First-principles data

monoclinic zirconia, As_Zr, N↑ − N↓ equivalent to 0 μB at q = +1 and 1 μB at q = 0 | DD-r2SCAN (remark: one charge is never the lowest (negative U); one vibration describes it poorly; the carrier changes its orbital on the way; such barriers missed their lab check, and real ones can be far lower) | Marcus capture barrier (electron capture at charge +1): 0.05 eV
wurtzite aluminum nitride [#186], Ir_Al, N↑ − N↓ equivalent to 1 μB at q = +1 and 2 μB at q = 0 | r2SCAN (remark: such barriers missed their lab check, and real ones can be far lower) | Marcus capture barrier (electron capture at charge +1): 2.16 eV | Marcus capture barrier (hole capture at charge 0): 0.52 eV
wurtzite gallium nitride, Mg_Ga–Cd_Ga pair, N↑ − N↓ equivalent to 2 μB at q = 0 and 1 μB at q = -1 | HISS (remark: such barriers missed their lab check, and real ones can be far lower) | Marcus capture barrier (hole capture at charge -1): 0.00 eV
4H-SiC [P63mc], Ge on Si's site next to a vacancy of Si, on the hexagonal site of Si and the hexagonal site of Si, net spin 3 μB at charge -1 and 2 μB at charge -2, in a metastable form at charge -2 | HISS (remark: the spin is unsure; the pair isn't bound at some charges; such barriers missed their lab check, and real ones can be far lower) | Marcus capture barrier (electron capture at charge -1): 0.08 eV
β-silicon nitride [#176], v_N–Al_Si pair, N site in a shell of 3 Si, mean radius 1.73 Å, charge states +2 and +1 with net moments of 0 μB and 1 μB respectively | r2SCAN (remark: a lower electronic state was found; one charge is never the lowest (negative U); the carrier changes its orbital on the way; such barriers missed their lab check, and real ones can be far lower) | Marcus capture barrier (electron capture at charge +2): 0.78 eV | classical capture barrier from the configuration-coordinate curves (hole capture at charge +1): 0.21 eV | Marcus capture barrier (hole capture at charge +1): 0.20 eV
bixbyite indium oxide [#206], H_i–Zn_In pair, In site surrounded by 6 O atoms averaging 2.19 Å away, m_tot(q = +1) = 1 μB, m_tot(q = 0) = 0 μB, q = +1 not in its ground-state configuration | HISS (remark: the carrier changes its orbital on the way; the host also self-traps holes; such barriers missed their lab check, and real ones can be far lower) | Marcus capture barrier (hole capture at charge 0): 0.04 eV
cubic yttrium oxide, Zn_Y, Y site surrounded by 6 O atoms averaging 2.28 Å away, m_tot(q = +2) = 3 μB, m_tot(q = +1) = 2 μB, q = +2 not in its ground-state configuration | DD-r2SCAN (remark: the same atoms are lower as another defect; the carrier changes its orbital on the way; the host also self-traps holes; such barriers missed their lab check, and real ones can be far lower) | Marcus capture barrier (hole capture at charge +1): 0.05 eV
HfSiO4 [I41/amd], Mn on Hf's site, net spin 3 μB at charge 0 and 4 μB at charge -1 | HISS (remark: such barriers missed their lab check, and real ones can be far lower) | Marcus capture barrier (hole capture at charge -1): 0.00 eV
zinc blende SiGe, Cu_Si, ordered compound, not a random alloy, M_tot(q = 0) = 1 μB, M_tot(q = -1) = 0 μB | HISS (remark: the spin is unsure; a lower electronic state was found; the carrier changes its orbital on the way; such barriers missed their lab check, and real ones can be far lower) | Marcus capture barrier (hole capture at charge -1): 0.08 eV
zinc blende indium phosphide [#216], Nb_In, N↑ − N↓ equivalent to 0 μB at q = +2 and 1 μB at q = +1 | r2SCAN (remark: such barriers missed their lab check, and real ones can be far lower) | Marcus capture barrier (electron capture at charge +2): 1.02 eV | classical capture barrier from the configuration-coordinate curves (hole capture at charge +1): 0.00 eV | Marcus capture barrier (hole capture at charge +1): 0.00 eV
zinc-blende GaP [F-43m], Ga on P's site, net spin 2 μB at charge 0 and 1 μB at charge -1 | r2SCAN (remark: the spin is unsure; such barriers missed their lab check, and real ones can be far lower) | Marcus capture barrier (electron capture at charge 0): 1.19 eV | Marcus capture barrier (hole capture at charge -1): 0.17 eV
sinoite (disilicon dinitride oxide), Cr_Si, N↑ − N↓ equivalent to 2 μB at q = 0 and 3 μB at q = -1 | HISS (remark: such barriers missed their lab check, and real ones can be far lower) | Marcus capture barrier (electron capture at charge 0): 1.50 eV | classical capture barrier from the configuration-coordinate curves (hole capture at charge -1): 1.15 eV | Marcus capture barrier (hole capture at charge -1): 0.96 eV